DFT results

1. Cs₂Hg₃Ti₂S₈ in No. 2: r2SCAN+rVV10 atomic volume 28 Å3/atom
2. Sr₂IrZn₆ in No. 164: r2SCAN ratio of absorption cross-section to particle volume for a small sphere suspended in water at wavelengths of 400 to 700 nm 18 μm²/μm³, ratio of absorption cross-section to particle volume for a small sphere suspended in water at wavelengths of 700 to 1350 nm 5.0 μm²/μm³
3. FeWO₄Cl in No. 129: r2SCAN+U+rVV10 mean atoms-in-molecules (AIM) basin volume for Fe 8.2 Å3, mean atoms-in-molecules (AIM) basin volume for W 11.1 Å3, mean atoms-in-molecules (AIM) basin volume for O 16.5 Å3, mean atoms-in-molecules (AIM) basin volume for Cl 29.3 Å3
4. BaIr3Zn2 in P6/mmm: r2SCAN T_Curie 88 K, mean-field estimate of the ordering temperature 115 K, Curie-Weiss temperature θ_CW 115 K, total magnon bandwidth W_mag 371 meV